First-principles data

Q: What does DFT (r2SCAN) give for Ge dangling bond back-bonded to two Ge and one O near the HfO₂/Ge(001) interface (0.4 Å into the Ge from interface 2, the lower (001) face of Ge against HfO2, total charge +1, reaction: Ge-H + H on an anion → bare Ge + H2) (remark: one path at one site in one model; not checked against measurements)?
A: The forward activation energy is 3.02 eV.

Q: What does r2SCAN+rVV10 give for the etch step *Ga + *OH + HF(g) → *Ga-F + H2O(g) (HF turning OH into H2O) on hydroxylated β-Ga2O3(010), with 5.8 terminal OH and 5.8 bridging OH per nm² (1.37 nm² cell)?
A: The zero-point vibrational energy (ZPVE) correction to the barrier height from the adsorbed state is -0.01 eV, the change in zero-point energy from the separated reactants to the transition state is 0.04 eV, the zero-point energy term in the adsorption energy of the pre-reaction complex is 0.05 eV and the zero-point correction ΔE_ZPE to the energy of reaction from isolated reactants to isolated products is 0.00 eV.

Task: estimate the r2SCAN-D4//PBE0-D3(BJ) result for the gas-phase reaction Bi(hmds)3 → Bi(hmds)2 + hmds (hmds: bis(trimethylsilyl)amido) (remark: not checked against measurements).
Answer: bond dissociation enthalpy at 298 K 209.5 kJ/mol

Q: What does r2SCAN with semicore states give for an O atom (bonded to 3 In and 1 Zn at 1.93 to 2.45 Å) in amorphous InGaZnO4 of low density (5.24 g/cm³) (defect-free, quenched sample 1) (remark: such values missed their lab check; a learned potential made the glass)?
A: The electric quadrupole coupling constant C_Q of the O-17 nucleus is 3.66 MHz.

Q: What does r2SCAN with HSE06 band edges give for a Sb_Al center in zinc-blende AlP (F4̄3m)?
A: The upper limit of the stable charge-state range is 2 e and the minimum stable charge state is 0.00 e.

Task: estimate the HSE06 on r2SCAN geometries result for an O atom (bonded to 1 In, 2 Ga and 1 Zn; 2.40 Å from the defect) at an O vacancy holding two H (charge +2; as one H on metal and a hydroxyl; the missing O was bonded to 2 In and 1 Ga; nearest metals Ga at 1.9 Å, In at 2.1 Å, In at 2.2 Å, Ga at 3.2 Å and Ga at 3.2 Å) in amorphous indium gallium zinc oxide with an atomic ratio of In:Ga:Zn = 1:3:2 (remark: such values missed their lab check; a learned potential made the glass).
Answer: electric quadrupole coupling constant C_Q of the O-17 nucleus -3.56 MHz

Q: What does r2SCAN+rVV10//rev-vdW-DF2 give for SiHOCH(CH₃)₂* → CH₃CH(CH₃)O* + SiH* on the Si-terminated C49-TiSi₂(021) surface (a < c < b) (remark: the same calculation in rev-vdW-DF2 missed its lab check; the surface itself rearranges)?
A: The activation energy from the adsorbed reactant is 0.11 eV.

Q: What does RPBE-D3//r2SCAN+rVV10 give for Zr(NMe2)4 adsorbed on amorphous HfO2 with 6.7 OH per nm² (coverage 0.84 per nm², intact) (remark: not checked against measurements; one small patch, and a learned potential made the glass; at best metastable, as a reacted form is lower in r2SCAN+rVV10; a bond of the surface opens)?
A: The ΔE_ads (negative means binding) is -1.86 eV.

Task: estimate the transition-state theory on r2SCAN+rVV10 result for an inhibitor layer of imidazole (bound by imidazole → imidazole*) on a-Al₂O₃ with an OH site density of 7.2 sites/nm² (supercell area 1.11 nm², surface density 0.9 molecules per nm²) (remark: this method missed its lab check on layers' densities and losses; one patch of a glass that a learned potential made; the slab has a lower form).
Answer: common logarithm of k_des in s⁻¹ for the molecularly adsorbed species leaving intact at 150 °C 0.3, common logarithm of k_des in s⁻¹ for the molecularly adsorbed species leaving intact at 250 °C 3.6, common logarithm of k_des in s⁻¹ for the molecularly adsorbed species leaving intact at 350 °C 5.8 and common logarithm of k_des in s⁻¹ for the molecularly adsorbed species leaving intact at 450 °C 7.3

Q: What does B2GP-PLYP-D3(BJ)//ωB97X-D3(BJ) give for the gas-phase dissociation AlMe2(NMe3) → AlMe2 + NMe3 (remark: not checked against measurements)?
A: The bond dissociation energy D_0 is 1.01 eV.

Task: estimate the transition-state theory on rev-vdW-DF2//r2SCAN+rVV10 result for the reaction HfCpCl3 → HfCl3* + C5H5* (HfCpCl3 = trichloro(cyclopentadienyl)hafnium) on bare Cu(111) (0.88 nm² cell, gas at 10 Pa) (remark: this method missed its lab check on sticking probabilities; the product can fall back, so it assumes a further step that takes 1 s; with estimated vibrations).
Answer: log10 of the net rate per site in s⁻¹ at 150 °C, ignoring competing reactions -8.0, log10 of the net rate per site in s⁻¹ at 250 °C, ignoring competing reactions -9.1, log10 of the net rate per site in s⁻¹ at 350 °C, ignoring competing reactions -9.8 and log10 of the net rate per site in s⁻¹ at 450 °C, ignoring competing reactions -10.3

Q: What does ωB97X-D3(BJ) give for gaseous AsH2(NHMe)⁺ (doublet, cation of: (methylamino)arsine)?
A: The zero-point vibrational energy (ZPVE) is 1.906 eV.